Simulation summary

Crystal & Space group & Case & Functional & Remark & Result & lab value \\
\hline
NaHg2InS4 & Cm & - & PBEsol & - & m$_h$* (harmonic average over directions) 0.253 mₑ; median energy of optical excitations 4.026 eV & - \\
CH7P7O4 & Pc & - & r2SCAN+D3(BJ) & - & m$_e$* 2.53 mₑ & - \\
PdNi$_2$In & P4/mmm, No. 123 & +2% biaxial strain in the (001) plane & r2SCAN-L & - & net magnetization 0.17 μB/atom & - \\
ordered Mg$_{0.5}$Cd$_{0.25}$Zn$_{0.25}$Te & Cm, No. 8 & - & r²SCAN & - & ΔE$_f$ -0.80 eV/atom & - \\
V$_6$SnSb & Pm$\bar{3}$, No. 200 & - & MS-PBEl & - & ΔE$_f$ -0.23 eV/atom & - \\
NbVRu$_3$Sn$_2$ & R3m, No. 160 & - & r²SCAN & - & ρ 9.617 g cm⁻³; average nearest-neighbor distance ⟨d$_{NN}$⟩ 2.649 Å; length of lattice vector a 4.376 Å; c-axis length 21.38 Å; d$_{avg}$ (Sn site to first-shell neighbours) 2.895 Å & - \\
SSeSn$_3$Te & C2 & C2 site ordering, fraction of unlike pairs = 71% & PET-OMAD-S (machine-learned potential) & doubtful & highest Γ-point phonon frequency of the simulation cell 159.5 1/cm; ΔE relative to the Imm2 configuration -2.218 meV/atom & - \\
Ba$_2$MnP$_2$O$_8$ & C2/m, No. 12 & -1.6% biaxial strain in the (001) plane & HISS & - & m$_h$* (harmonic average over directions) 1.784 mₑ; largest atomic spin magnetic moment 4.354 Bohr magnetons; elastic strain energy 4.241 meV/atom; mean biaxial stress (tension positive) -2.670 GPa & - \\
SbNiCl$_6$ & R$\bar{3}$, No. 148 & at 3 GPa & r²SCAN & - & net magnetization 0.13 μB/atom & - \\
Mg2GeSe4 & Fd-3m & +0.75% biaxial strain in the (001) plane & LC-ωPBE & - & calculated band gap E$_g$ 5.05 eV & unstrained Mg2GeSe4 (orthorhombic, Pnma): band gap = 2.02 eV (single crystal) \\
IrSbS & P2$_1$/c, No. 14 & - & r²SCAN & - & ρ 9.920 g cm⁻³; average nearest-neighbor distance ⟨d$_{NN}$⟩ 2.466 Å; length of lattice vector a 6.261 Å; b lattice parameter 6.074 Å; c-axis length 6.269 Å; ∠(a, c) of the conventional cell 103.6 deg & IrSbS (tolovkite, P213): density = 10.5 g/cm³ \\
Ta4IrCu3 & Pmmm & - & LDA & - & electronic DOS in a window of about ±0.2 eV centered on the Fermi energy 0.751 states/eV per atom & - \\